Calculated properties

compound & symmetry & case & functional & remark & result \\
\hline
Zr₃Si₅C₈ & P3m1, No. 156 & uniaxially strained by +2% along [0001], zero transverse strain & GGA-PBE & without LO-TO splitting & highest zone-center phonon frequency 822 cm⁻¹ \\
CdSnO2 & P21/m & at 2 GPa & r2SCAN meta-GGA & - & longest distance from O to its first shell of neighbours 2.411 Å; change in volume -3.218 % \\
Ag₃Cu₃Sn₂ & Pmm2, No. 25 & (001) in-plane biaxial strain of +2% & revTPSS & - & density of states within about 0.2 eV of the Fermi level 0.265 states/eV per atom \\
marcasite-type RuSb2 & Pnnm & +2% biaxial strain in the (001) plane, other dimensions held & rev-vdW-DF2 & - & lowest optical phonon at the zone centre (negative if imaginary) 85.00 cm⁻¹ \\